DFT results

With HSE06, we obtain for Na2BaW2O8 in No. 148 a calculated VBM–CBM gap of 6.66 eV. Calculations on Be2AsN3 in Imm2 with HSE06 yield a calculated VBM–CBM gap of 3.95 eV. Calculations on tungsten dioxide (WO2) in No. 194 with r²SCAN+rVV10 yield a calculated VBM–CBM gap of 1.09 eV. With r2SCAN, we obtain for Cu3Ag3PbSn3Si6P12 in No. 160 a calculated VBM–CBM gap of 0.55 eV. With HSE06, we obtain for Hg2Ga4GeSiP8 in No. 3 a calculated VBM–CBM gap of 1.30 eV. Experiment gives PbO2 (β, P42/mnm) an optical gap of 1.7 eV. With HSE06, we obtain for scrutinyite (lead dioxide) a calculated VBM–CBM gap of 0.29 eV. Calculations on ScNb3O6 in P-62m with HSE06 yield a calculated VBM–CBM gap of 1.51 eV. With HSE06, we obtain for MgCd3Te8 in No. 148 a calculated VBM–CBM gap of 1.19 eV. With r²SCAN+rVV10, we obtain for CdZn3(CN2)4 in No. 5 a calculated VBM–CBM gap of 3.33 eV. Calculations on ZnGaAsS in No. 160 with an optimally tuned hybrid with spin-orbit coupling yield a calculated VBM–CBM gap of 2.03 eV. Calculations on K3LiGeO4 in P21/c with HSE06 yield a calculated VBM–CBM gap of 5.22 eV. Calculations on HgCd2BeTe4 in I-42m with G0W0 with spin-orbit coupling yield a calculated VBM–CBM gap of 1.48 eV.